First-principles data

PBEsol predicts that Fe substituting for Pt (next to 4 Ge, 4 Pt and 2 Si) in Pt2GeSi [Pmc21] (1 in 16) has a density of states within about 0.4 eV of the Fermi level of 0.271 states/eV per atom.

r2SCAN+rVV10 predicts that neutral antisite platinum on the copper sublattice (PtCu) in Al4CuPt [P4/mmm] (24-atom cell) has a density of states within about 0.4 eV of the Fermi level of 0.346 states/eV per atom.

LDA gives neutral antisite bismuth on the antimony sublattice (BiSb) (site 2 of 3) in BiSb3Te6 [Cm] (30-atom cell) a density of states within about 0.4 eV of the Fermi level of 0.172 states/eV per atom.

PBE predicts that Co3Fe2Ni3 [P-4m2] has a density of states within about 0.4 eV of the Fermi level of 0.855 states/eV per atom, a spin polarisation near the Fermi level of -42.03 % and a largest spin moment on one atom of 2.691 μB.

LDA predicts that neutral antisite silicon on the palladium sublattice (SiPd) (4-fold site) in Pd2Si [P31m] (27-atom cell) has a density of states within about 0.4 eV of the Fermi level of 0.233 states/eV per atom.

PBE gives C3HfN3Nb2Zr3 [Pm] a density of states within about 0.4 eV of the Fermi level of 0.278 states/eV per atom and an energy of mixing from Hf4Nb2C3N3 and Zr4Nb2C3N3 in the Pm structure of 2.529 meV/atom.

PBE gives face-centered cubic Al a density of states within about 0.4 eV of the Fermi level of 0.404 states/eV per atom, a shear modulus (Hill average) of 32.38 GPa, a Young's modulus (Hill average) of 85.28 GPa, an elastic constant C11 of 118.6 GPa, an elastic constant C12 of 57.03 GPa and an elastic constant C44 of 33.48 GPa. Experimentally, it has a shear modulus of 27.2 GPa (A1 (fcc), polycrystal), a Young's modulus of 70.3 GPa (293 K), a C11 of 108 GPa (fcc, single crystal, 298 K), a C12 of 62 GPa (fcc) and a C44 of 29 GPa (fcc, single crystal).

r2SCAN gives Bi3Pt2 [P6_3/mmc] a density of states within about 0.4 eV of the Fermi level of 0.475 states/eV per atom.

PBEsol gives neutral interstitial nitrogen (N_{i}) in fcc Cu (27-atom cell) a density of states within about 0.4 eV of the Fermi level of 0.310 states/eV per atom.

r2SCAN+D3(BJ) predicts that neutral antisite niobium on the tungsten sublattice (NbW) (next to 3 S and 3 Se) in Nb2S5Se3W2 [P3m1] (48-atom cell) (remark: doubtful: the cell isn't fully relaxed) has a density of states within about 0.4 eV of the Fermi level of 0.414 states/eV per atom.

PBEsol gives a germanium dopant on a gallium site (GeGa) in Al2AsGaSr [P3m1] (1 in 6) a density of states within about 0.4 eV of the Fermi level of 0.259 states/eV per atom.

PBEsol gives CsI3Ti [Pm-3m] (remark: doubtful) a density of states within about 0.4 eV of the Fermi level of 0.711 states/eV per atom and a spin polarisation near the Fermi level of 98.03 %.

PBEsol predicts that AgAl6AuLa2 [P4mm] has a density of states within about 0.4 eV of the Fermi level of 0.286 states/eV per atom.

PBEsol gives B substituting for N (site 1 of 2) in Hf4CN3 [R-3m] (1 in 12) a density of states within about 0.4 eV of the Fermi level of 0.239 states/eV per atom.

PBE gives an yttrium dopant on a hafnium site (YHf) in C4HfNb3 [R-3m] (1 in 4) a density of states within about 0.4 eV of the Fermi level of 0.336 states/eV per atom.

PBE+D3(BJ) predicts that S [Pm-3m] has a density of states within about 0.4 eV of the Fermi level of 0.486 states/eV per atom.